DFT results

We ran r2SCAN+rVV10 on a W atom (in Cl5W; bonded to 5 Cl, and to O of the surface) of reacted WCl6 (split into Cl5W (on Hf and O) and Cl (on Hf)) on bare monoclinic HfO2(-111) (coverage 0.76 per nm²) (remark: other products may be lower) and found that its min. W-Cl bond distance is 2.25 Å, its d_max(W–Cl) is 2.47 Å, its adsorbate–substrate bond distance d(W–O) is 1.75 Å and its height relative to the topmost heavy atom of the surface before adsorption is 2.6 Å.